First-principles data

Mo-site Mg in free-standing 2H-MoS2 single layer by dielectric-dependent range-separated hybrid r2SCAN => highest stable charge 1 e, lowest stable charge -2 e
bixbyite indium(III) oxide, substitutional molybdenum impurity at the indium site (MoIn), Wyckoff position 24d, coordinated by 6 O at an average distance of 2.19 Å by HSE06 (remark: a lower state may be missing; a further charge may be stable) => highest stable charge 3 e, lowest stable charge 0.00 e
wurtzite beryllia [P63mc], silicon interstitial (Si_i) by HSE06 (remark: a lower state may be missing; this method missed its lab check) => highest stable charge 4 e, lowest stable charge -4 e
tetragonal stannous oxide, substitutional zirconium impurity at the tin site (ZrSn) by HSE06 (remark: a charge may not be stable; a further charge may be stable; this method missed its lab check) => highest stable charge 1 e
rhombohedral BaTiO3 [R3m], Sr on Ti's site by r2SCAN with HSE06 band edges (remark: a further charge may be stable) => highest stable charge 0.00 e, lowest stable charge -2 e
Si2ON2 [Cmc21], interstitial P by r2SCAN with HSE06 band edges (remark: a lower state may be missing; a further charge may be stable) => highest stable charge 3 e, lowest stable charge -3 e
MgO (magnesia), substitutional nitrogen impurity at the oxygen site (NO) by r2SCAN with HSE06 band edges (remark: the carriers may be the host's own; a charge may not be stable; this method missed its lab check) => highest stable charge 2 e
anatase (titania), substitutional chlorine impurity at the oxygen site (ClO) by HSE06 (remark: a further charge may be stable; this method missed its lab check) => highest stable charge 1 e, lowest stable charge 0.00 e
GaAs (gallium(III) arsenide), platinum interstitial (Pt_i) by HSE06 (remark: a lower state may be missing; a charge may not be stable; a further charge may be stable; this method missed its lab check) => highest stable charge 2 e, lowest stable charge 0.00 e
ZrO2 (zirconium dioxide) [Pca21], substitutional arsenic impurity at the oxygen site (AsO), lattice site of multiplicity 4 and Wyckoff letter a, bonded to 3 Zr and 1 O, bond lengths averaging 2.23 Å by DD-RSH-CAM (remark: a further charge may be stable; this method missed its lab check) => highest stable charge 5 e, lowest stable charge -1 e
AlN (aluminum nitride), substitutional erbium impurity at the aluminum site (ErAl) by DD-RSH-CAM => highest stable charge 1 e, lowest stable charge 0.00 e
cubic Y2O3 [Ia-3], Ir on Y's site, on the 8a site with 6 O neighbours at a mean 2.28 Å by r2SCAN with HSE06 band edges => highest stable charge 3 e, lowest stable charge -2 e
PbZrO3 (PZO) [Pbam], substitutional hydrogen impurity at the oxygen site (HO), site 4g, first coordination shell of 2 Zr and 1 Pb, d_avg = 2.21 Å by HSE06 (remark: this method missed its lab check) => highest stable charge 1 e, lowest stable charge -1 e
GaN (gallium(III) nitride), substitutional cobalt impurity at the gallium site (CoGa) by HSE06 (remark: a charge may not be stable; this method missed its lab check) => highest stable charge 1 e
GaP (gallium(III) phosphide), carbon interstitial (C_i) by HSE06 (remark: a lower state may be missing; this method missed its lab check) => highest stable charge 1 e
ordered Ga0.125Al0.875N [Cm], substitutional cadmium impurity at the gallium site (CdGa), ordered alloy by DD-RSH-CAM (remark: a lower state may be missing; a further charge may be stable; this method missed its lab check) => highest stable charge 1 e, lowest stable charge -1 e
ZnTe (zinc telluride), substitutional antimony impurity at the zinc site (SbZn) by r2SCAN+rVV10 with HSE06 band edges (remark: a charge may not be stable; a further charge may be stable) => highest stable charge 2 e, lowest stable charge -2 e
rutile magnesium fluoride [P42/mnm], substitutional boron impurity at the magnesium site (BMg) by r2SCAN with HSE06 band edges (remark: a further charge may be stable; this method missed its lab check) => highest stable charge 1 e, lowest stable charge -1 e
B-niobium(V) oxide [C2/c], substitutional chromium impurity at the niobium site (CrNb) by DD-RSH-CAM (remark: this method missed its lab check) => highest stable charge 1 e
GeAsSe [Pnna], phosphorus interstitial (P_i) by DD-RSH-CAM (remark: a lower state may be missing; the guest may have taken a host atom's site; a further charge may be stable; this method missed its lab check) => highest stable charge 3 e
2H-MoSe2 [P63/mmc], interstitial Cu by DD-RSH-CAM (remark: a lower state may be missing; this method missed its lab check) => highest stable charge 1 e, lowest stable charge 0.00 e
ZnInGaO4 [R3m], Na on Ga's site by DD-RSH-CAM (remark: a further charge may be stable) => highest stable charge 0.00 e, lowest stable charge -2 e
tungstenite (tungsten disulphide) [P63/mmc], substitutional lanthanum impurity at the tungsten site (LaW) by r2SCAN+rVV10 with HSE06 band edges (remark: this method missed its lab check) => highest stable charge 0.00 e
α-quartz GeO2 [P3121], As on O's site by r2SCAN with HSE06 band edges (remark: a further charge may be stable; this method missed its lab check) => highest stable charge 5 e, lowest stable charge -1 e
trigonal tellurium, iodine substitutional (ITe) by HSE06 (remark: this method missed its lab check) => highest stable charge 1 e, lowest stable charge 0.00 e
α-silicon nitride [P31c], substitutional boron impurity at the silicon site (BSi), 6c Wyckoff site, 4 N neighbors, mean distance 1.73 Å by r2SCAN with HSE06 band edges (remark: this method missed its lab check) => highest stable charge 1 e, lowest stable charge -1 e
CH_S in free-standing monolayer 1T-SnS2 by HSE06 (remark: a further charge may be stable) => highest stable charge 1 e, lowest stable charge -1 e
cadmoselite (cadmium selenide), substitutional tantalum impurity at the cadmium site (TaCd) by r2SCAN+rVV10 with HSE06 band edges (remark: a further charge may be stable) => highest stable charge 3 e, lowest stable charge 0.00 e
h-boron nitride [P63/mmc], zinc interstitial (Zn_i) by r2SCAN+rVV10 with HSE06 band edges (remark: a lower state may be missing) => highest stable charge 2 e, lowest stable charge -1 e
In3AlAs4 [P-43m], Ni on In's site, an ordered alloy by DD-RSH-CAM (remark: a further charge may be stable; this method missed its lab check) => highest stable charge 0.00 e, lowest stable charge -1 e
CuAu-ordered GaAlAs2 [P-4m2], Cu on Ga's site, an ordered alloy by HSE06 (remark: this method missed its lab check) => highest stable charge 0.00 e, lowest stable charge -2 e
ZrSiO4 [I41/amd], Nb on Si's site by HSE06 (remark: this method missed its lab check) => highest stable charge 1 e, lowest stable charge -1 e